{"compound": "HfZrO₄", "space_group": "Pc, #7", "system": "magnesium replacing hafnium next to tungsten replacing hafnium (MgHf–WHf), ordered alloy, ground-state structure in each charge state", "method": "DD-r²SCAN", "remark": "not checked against measurements", "relaxation volume in charge state 0 [Å3]": -3.6, "dE_f/dε for biaxial strain in the (001) plane, tension positive, q = 0 [meV/%]": 69, "strain coefficient of the formation energy for uniaxial stress along [100], tension positive, charge state q = 0 [meV/%]": 7}
{"compound": "cubic NbC", "space_group": "Fm3̄m, #225", "system": "F bound to the C vacancy, F coordinated by 6 Nb and 12 C", "method": "r2SCAN", "remark": "rough, from a coarse k-mesh", "V_rel [Å3]": 4.8}
{"compound": "wurtzite AlN", "space_group": "P63mc", "system": "Be on Al's site next to Zn on Al's site, in its lowest form at each charge", "method": "DD-r²SCAN", "remark": "the pair may not be bound; not checked against measurements", "V_rel (q = -2, EF = VBM) [Å3]": 0.8, "relaxation volume in charge state -2 with the Fermi level at the conduction band minimum [Å3]": -13.2, "dΔE_f/dε for (001) in-plane biaxial strain (positive in tension), q = -2, εF = 0 at the VBM [meV/%]": -224, "dE_f/dε for uniaxial stress ∥ [100] (ε > 0 in tension, q = -2, EF = E_VBM, min. over orientations) [meV/%]": -82, "max ∂E_form/∂ε for [100] uniaxial stress, tension positive, maximum taken over orientations, charge state q = -2, εF = VBM [meV/%]": -79}
{"compound": "cubic CoSi₂", "space_group": "Fm3̄m, #225", "system": "vanadium interstitial defect next to a cobalt-site vacancy, in a hole beside the vacant site", "method": "r2SCAN", "relaxation volume V_rel calculated with a supercell of 192 lattice sites [Å3]": 5.8, "shortest defect–Si distance [Å]": 2.41, "distance from the V defect atom to the center of the vacant site [Å]": 2.66, "Bader charge on the V point-defect atom [e]": 0.89}
{"compound": "α-GaN", "system": "tin replacing gallium next to a nitrogen self-interstitial (Sn_Ga–Nᵢ), lowest-energy configuration for each charge state", "method": "HSE06", "remark": "the pair may not be bound; not checked against measurements", "V_rel (q = +1, EF = VBM) [Å3]": 18.7, "relaxation volume in charge state +1 with the Fermi level at the conduction band minimum [Å3]": 24.8, "dΔE_f/dε for (001) in-plane biaxial strain (positive in tension), q = +1, εF = 0 at the VBM [meV/%]": -434, "dE_f/dε for uniaxial stress ∥ [100] (ε > 0 in tension, q = +1, EF = E_VBM, min. over orientations) [meV/%]": -215, "max ∂E_form/∂ε for [100] uniaxial stress, tension positive, maximum taken over orientations, charge state q = +1, εF = VBM [meV/%]": -76}
{"compound": "3C-SiC", "space_group": "F4̄3m, #216", "system": "tin replacing silicon next to a silicon-site vacancy (SnSi–VSi), in the lowest-lying minimum on its diffusion path", "method": "PBEsol", "remark": "not checked against measurements", "V_rel (q = +1, EF = VBM) [Å3]": -2.4, "relaxation volume in charge state +1 with the Fermi level at the conduction band minimum [Å3]": -3.1}
{"compound": "trigonal Ni₂Al₃", "space_group": "P3̄m1, #164", "system": "helium interstitial defect (Heᵢ), most stable position, He coordination: 8 Al + 6 Ni", "method": "r2SCAN", "remark": "rough, from a coarse k-mesh", "V_rel [Å3]": 3.8}
{"compound": "diamond cubic Si", "system": "substitutional zinc impurity next to a fluorine interstitial defect (Zn_Si–Fᵢ), lowest-energy configuration for each charge state", "method": "r2SCAN", "relaxation volume in charge state 0 [Å3]": 14.7, "lower bound over defect orientations of the formation energy change per unit tensile biaxial strain in the (001) plane, defect charge 0 [meV/%]": -114, "max. slope of formation energy vs. (001) biaxial tensile strain across orientational variants of the defect, charge 0 [meV/%]": -112, "strain derivative of the defect formation energy for uniaxial stress along [110] (tensile strain positive), charge state 0, minimum over defect orientations [meV/%]": -108, "rate of change of the formation energy with uniaxial-stress tensile strain along [110], q = 0, highest value over orientations [meV/%]": 3}